DFT results

orthorhombic BiF4K in Cmmm
functional: SevenNet-l3i5 (machine-learned potential)
remark: without LO-TO splitting
highest optical phonon frequency at Γ: 446 1/cm

rhombohedral MgSnN2 (magnesium tin nitride) in R3m
functional: DFT (r2SCAN)
remark: without LO-TO splitting
highest optical phonon frequency at Γ: 682 1/cm

orthorhombic CO8Si3 in Cmmm
functional: DFT (PBE)
remark: without LO-TO splitting
highest optical phonon frequency at Γ: 932 1/cm

Rb2LiBiCl6 in P4/mmm
functional: PET-MAD-S 1.6 (machine-learned potential)
remark: without LO-TO splitting
highest optical phonon frequency at Γ: 259 1/cm

hexagonal Hf3Si3Ti2 in P63/mcm
functional: PET-OMAD-S (machine-learned potential)
remark: without LO-TO splitting
highest optical phonon frequency at Γ: 360 1/cm

PtSe2 (platinum diselenide), nanosheet, in-plane strain: -1%, biaxial
functional: SevenNet-0 (machine-learned potential)
remark: without LO-TO splitting
highest optical phonon frequency at Γ: 173 1/cm

trigonal MnPtTe2 in P-3m1
functional: PET-OMat-S (machine-learned potential)
remark: without LO-TO splitting
highest optical phonon frequency at Γ: 159 1/cm

tetragonal KScF4 (potassium tetrafluoroscandate) in I-4m2
functional: PET-MAD-S 1.6 (machine-learned potential)
remark: without LO-TO splitting
highest optical phonon frequency at Γ: 581 1/cm

orthorhombic AlB2GaN4 in Amm2, under uniaxial strain of -2% in the [001] direction
functional: DFT (PBEsol)
remark: without LO-TO splitting
highest optical phonon frequency at Γ: 943 1/cm

CaTiO2Te in P4/mmm
functional: MACE-MPA-0 (machine-learned potential)
remark: without LO-TO splitting
highest optical phonon frequency at Γ: 350 1/cm

B2 nickel monoaluminide in Pm-3m, under uniaxial strain of +2% in the [111] direction
functional: EAM (force field)
remark: without LO-TO splitting
highest optical phonon frequency at Γ: 326 1/cm

hexagonal AgLiO in P63/mmc
functional: MACE-MPA-0 (machine-learned potential)
remark: without LO-TO splitting
highest optical phonon frequency at Γ: 611 1/cm